Formula & Symmetry & Case & lab value & Theory & Remark & Result \\
\hline
HfNb3C4 & R-3m & neutral interstitial C, supercell of 32 atoms & - & PBEsol & - & max. displacement of host atoms 0.344 Å \\
GaAl3P3As & R3m & (11-20) surface, 3.9 Å film & - & LDA & - & ionization potential (IP) 5.99 eV \\
InGaAlP3 & Imm2 & - & - & HSE06@PBE & - & calculated band gap E_g 2.22 eV \\
ordered Cd0.5Zn0.5Te & P3m1 & (11-20) surface plane, thickness t = 6.6 Å & - & r2SCAN & - & CBM depth below vacuum 3.39 eV \\
alpha-quartz SiO2 & P3221 & (0001) surface plane, thickness t = 7.4 Å & - & PBE & - & nearest-neighbor distance averaged over all atoms 1.592 Å; film thickness (nucleus to nucleus) 6.664 Å; shortest interatomic distance 1.526 Å \\
TiCuAl & P3m1 & - & - & LDA & doubtful: it includes the strain energy of another functional's geometry & formation energy from the elements -0.04 eV atom⁻¹ \\
Ni & I4/mmm & - & Ni (fcc, Fm-3m): density 8.9 g/cm³ (298 K) & PBE & - & crystallographic density D_x 8.960 g cm⁻³; nearest-neighbor distance averaged over all atoms 2.487 Å; mean bond length at the Ni site for 12-fold coordination 2.487 Å \\
PtS2 & - & neutral Pt vacancy defect in a sheet, supercell of 36 atoms & - & revPBE & - & total spin moment per cell 4 μ_B; largest local spin magnetic moment μ_spin 0.550 μ_B \\
GaS & - & isolated sheet & - & PW91 & - & CBM depth below vacuum 3.76 eV \\
SnPtS4 & P3m1 & - & - & PBE+D3(BJ) & - & a-axis length 3.606 Å; cell parameter along the c axis 21.80 Å \\
ordered Mg0.5Zn0.5Te & P3m1 & (11-20) surface plane, thickness t = 4.4 Å & - & WC & - & CBM depth below vacuum 2.84 eV \\
Ti2N2O & Cmc21 & neutral O vacancy defect, supercell of 30 atoms & - & r²SCAN0 & - & calculated largest spacing between adjacent energy levels near the Fermi level 2.181 eV; calculated energy separation between the highest filled and lowest empty states 2.145 eV \\
NbWSe4 & Cm & sheet, 1 layer & - & LDA & - & work function φ 5.61 eV \\
Li4CaMgSi2 & R3m & - & - & PBEsol & - & a-axis length 4.493 Å; cell parameter along the c axis 25.07 Å; crystallographic density D_x 1.686 g cm⁻³; nearest-neighbor distance averaged over all atoms 2.661 Å; shortest interatomic distance 2.578 Å \\
GeSb2SeTe3 & R3m & Cl dopant on a Se site, (0001) biaxial strain ε_∥ = -1.5% (ordered-cell indexing), 1 of 4 sublattice sites & - & r2SCAN & doubtful: it includes the strain energy of another functional's geometry & substitutional energy -0.07 eV \\
ordered CdS0.8Se0.2 & Imm2 & (100) surface plane, thickness t = 6.2 Å & - & PBEsol+D3 & doubtful: it includes the strain energy of another functional's geometry & surface energy γ 0.67 J m⁻² \\